Computed values

HISS predicts that ZrGe5Ta2C2 in I4/mmm, no. 139 has a calculated E_gap of 0.00 eV.
r2SCAN gives wurtzite BeO (-0.75% uniaxial strain parallel to [0001]) an average lateral strain of 0.114 %.
MACE-MPA-0 (machine-learned potential) predicts that intermetallic RuCu2Al4 in I4/mmm, no. 139 has a G_Hill of 64.64 GPa, an isotropic Young's modulus in the Voigt–Reuss–Hill (VRH) scheme of 168.1 GPa, a C11 of 218.8 GPa, a C12 of 88.41 GPa, a C13 of 118.2 GPa and a C33 of 175.3 GPa.
HSE06 gives In3Al2P4Sb in Imm2, no. 44 (+1.6% uniaxial strain parallel to [100]) (remark: without LO-TO splitting) a highest Γ-point phonon frequency of 410 cm⁻¹.
RPA@r2SCAN predicts that scandium tantalum boride (ScTaB4) in Immm, no. 71 has a heat of formation of -0.93 eV/atom.
r2SCAN+rVV10 predicts that titanium tin selenide (TiSn2Se6) in C2/m, no. 12 has a shortest Sn–X distance (X in the first shell) of 2.682 angstrom and a longest Sn bond length in the first coordination shell of 2.746 angstrom.
HSE06 gives MgSiPAs in I212121, no. 24 a calculated direct band gap of 1.884 eV.
HISS predicts that Cd4SnSe2Te3 in R3m, no. 160 has a density of electronic states g(E) within roughly 0.2 eV on either side of the Fermi level of 0.118 states/eV per atom.